transition-state theory on RPBE with r2SCAN+rVV10's prefactor run on a single Mo adatom at a B step (with a triangular microfacet) of Os(0001) (remark: the same calculation in r2SCAN+rVV10 missed its lab check on barriers) finished: terrace hopping rate per path at 25 °C = 55 s⁻¹, terrace hopping rate per path at 100 °C = 8100 s⁻¹, terrace hopping rate per path at 250 °C = 2.4e+06 s⁻¹, terrace hopping rate per path at 400 °C = 5.5e+07 s⁻¹
HSE06+D3(BJ) run on O vacancy near the interface of an amorphous Al2O3 layer on a WSe2 monolayer, 1.7 Å from interface 1 in a-Al2O3, coordinated by 3 Al (remark: one site in one model; shallow levels aren't counted; a lower structure may be missing) finished: energetically favored charge state with E_F at the top of the valence band of monolayer WSe2 = 2 e, ground-state defect charge q with ε_F at the monolayer WSe2 conduction-band minimum = 0.00 e
DFT-HSE06 run on cubic calcium difluoride, complex formed by Y replacing Ca and a native F interstitial, lowest formation energy configuration for each q (remark: not checked against measurements) finished: (+1/0) level relative to the valence band maximum = 1.41 eV, pressure derivative of the (+1/0) level position above the valence-band maximum = -20 meV/GPa, pressure coefficient of E_C − ε(+1/0) = 96 meV/GPa
DFT-r2SCAN run on α-quartz silicon(IV) oxide (space group P3_221, No. 154), complex formed by Ga replacing Si and Li in an interstitial position, defect charge of 0 (remark: such values missed their lab check) finished: ΔE_B(O 1s) relative to the perfect crystal (initial state, mean of 2 atoms 1.3 Å from the defect centre) = -0.47 eV, initial-state O 1s core-level shift ΔE_B with respect to the perfect crystal for the atom at 2.7 Å from the defect centre = -0.87 eV, ΔE_B(Si 2p) relative to the perfect crystal (initial state, mean of 2 atoms 2.8 Å from the defect centre) = -0.28 eV, initial-state O 1s core-level shift ΔE_B with respect to the perfect crystal for the atom at 2.8 Å from the defect centre = -0.88 eV, ΔE_B(O 1s) relative to the perfect crystal (initial state, mean of 2 atoms 3.1 Å from the defect centre) = 0.77 eV, ΔE_B(O 1s) relative to the perfect crystal (initial state, mean of 2 atoms 3.6 Å from the defect centre) = -0.02 eV
dielectric-dependent range-separated hybrid r2SCAN run on free-standing hexagonal BN monolayer with one N atom replaced by Ru finished: favoured charge state q for E_F in the middle of the gap = 0.00 e, highest thermodynamically stable charge state = 1 e, most negative stable charge state = -1 e
r2SCAN ΔSCF on r2SCAN+rVV10 geometries run on hydroxylated hexagonal La2O3(0001) (10.0 OH/nm²), Al atom (in C4H10AlO; bonded to O and C, and to 2 O of the surface) of the adsorbed product of the step O-H* + AlMe2(OiPr) → O-AlMe(OiPr)* + CH4, θ = 0.83 nm⁻² (remark: not checked against measurements; one of several forms of this termination; the surface is metastable, as it has a lower form; the product may have lower forms; a little less sure, as it converged slowly) finished: Al 2p3/2 CLS (ref. Al bonded to O and 2 C in gas-phase DMAI) = -2.63 eV, ΔE_FS, final-state contribution to the Al 2p3/2 BE shift relative to Al bonded to O and 2 C in gaseous DMAI = -1.20 eV
DFT-r2SCAN run on amorphous In2O3, O atom (bonded to 3 In; 2.21 Å from the defect) at an O vacancy holding one H (charge +1; as H on metal; the missing O was bonded to 3 In; nearest metals In at 2.1 Å, In at 2.2 Å, In at 2.3 Å, In at 3.1 Å and In at 3.2 Å) (remark: such values missed their lab check; a learned potential made the glass) finished: ¹⁷O quadrupole coupling C_Q (eQV_zz/h) = 4.84 MHz, η_Q = 0.82
r2SCAN on HSE06 geometries run on HfSiO4 (hafnium(IV) silicate) (space group I4_1/amd, No. 141), complex formed by F replacing O and H in an interstitial position, charge -1, spin 1/2, about C1 symmetry, nucleus: Si with 4 O at 1.62 to 1.63 Å, 2.98 Å from the atom with the most spin (remark: this charge is never the stable one; the isotropic part lacks core polarization) finished: isotropic hyperfine constant a(²⁹Si) = -8.94 MHz, b(²⁹Si) (A∥ = a + 2b) = -0.28 MHz